Calculated properties

formula, system, functional, remark, initial-state Ga 1s core-level shift (CLS) from the mean Ga binding energy in the defect-free film [eV], initial-state Ga 1s core-level shift (CLS) from the same atom's binding energy in the pristine structure [eV]
a-InGaZnO4, "Ga atom (bonded to 5 O; 3.79 Å from the defect) at interstitial H (charge -1; as H on metal; nearest metals Zn at 1.6 Å, In at 2.0 Å, Zn at 2.5 Å, Zn at 2.5 Å and Ga at 3.0 Å)", DFT-r2SCAN, "not checked against measurements; a learned potential made the glass; usually not the lowest form at this charge; without the cell's charged background, about 0.2 eV higher per unit of positive charge; with the core hole its sign may differ", 0.11, -0.24